First-principles data

* bare Ru(0001) vs. a-TiO₂ (4.1 OH/nm²), initial uptake of bis(ethylcyclopentadienyl)ruthenium after the inhibitor acetylacetone (enol) (100 Pa; a layer with a one-molecule gap in each cell wherever it stays), 10 Pa precursor partial pressure: transition-state theory on r²SCAN+rVV10 (no better than guessing on published processes) (remark: this method missed its lab check on sticking probabilities; first steps on ideal surfaces, not a film's selectivity; one patch of a glass that a learned potential made; this approach missed its lab check on selectivity; uptake on Ru(0001) may be too high) log10 of the ratio of the uptake rate on Ru(0001) to that on TiO₂ at 150 °C 24.0